According to MACE-MPA-0 (machine-learned potential), fluorite-type CuAl2 has a total energy with respect to the I4/mcm structure of -27.29 meV/atom.